Simulation summary

[transition-state theory on optB88-vdW//r2SCAN+rVV10 (no better than guessing on published processes)] bare Ru(0001) versus amorphous TiO2 with 4.1 OH per nm², initial uptake of tricarbonyl(trimethylenemethane)ruthenium with no inhibitor, precursor at 10 Pa (remark: r2SCAN+rVV10 missed its lab check on sticking probabilities; first steps on ideal surfaces, not a film's selectivity; one patch of a glass that a learned potential made; the limits are for a further step that takes 1 s or no time; this approach missed its lab check on selectivity; uptake on Ru(0001) may be too high): lower bound on the base-10 logarithm of the uptake rate on Ru(0001) relative to TiO2 at 350 °C = 6.2, upper limit of log10 of the uptake rate on Ru(0001) over that on TiO2 at 350 °C = 8.2